First-principles data

With PBEsol, we obtain for ordered Sr0.5Ba0.5O2 [C2/m, #12] (remark: without LO-TO splitting) a highest zone-center phonon of 923 cm⁻¹.
Calculations on PbCs2Cl4 [C2/m, #12] with N12 (remark: doubtful: it relaxed to a cell whose proportions differ from the given one's by over 8%; without LO-TO splitting) yield a highest zone-center phonon of 211 cm⁻¹.
With SevenNet-0 (machine-learned potential), we obtain for AlGa2Ni4Gd [R-3m, #166] (remark: without LO-TO splitting) a highest zone-center phonon of 356 cm⁻¹.
Calculations on BiAs3Te6 [P21/m, #11] with PET-MAD-S 1.6 (machine-learned potential) (remark: without LO-TO splitting) yield a highest zone-center phonon of 206 cm⁻¹.